First-principles data

rhombohedral As2Te2S (space group R-3m) by strained cells' stresses (r2SCAN+D4) -> AMSET input longitudinal modulus 64 GPa
trigonal LuSnSbO6 (space group P312) by strained cells' stresses (r2SCAN) -> AMSET input longitudinal modulus 275 GPa
tetragonal Mg2Zn3SeS4 (space group I-4m2) by strained cells' stresses (r2SCAN) -> AMSET input longitudinal modulus 103 GPa
ilmenite-type NaNbO3, temperature: 300, carriers: holes, doping: 19 by r2SCAN meta-GGA -> AMSET input longitudinal modulus 145 GPa
rhombohedral PbSnO3 (space group R-3), temperature: 900, carriers: electrons, doping: 19 by strained cells' stresses (r2SCAN+rVV10) -> AMSET input longitudinal modulus 86 GPa
rhombohedral In3GaO6 (space group R-3) by strained cells' stresses (r2SCAN) -> AMSET input longitudinal modulus 273 GPa
Cu2MgSiTe4 (space group I-42m) by strained cells' stresses (r2SCAN) -> AMSET input longitudinal modulus 83 GPa
orthorhombic BeSiN2 (space group Pna2_1) by strained cells' stresses (r2SCAN) -> AMSET input longitudinal modulus 484 GPa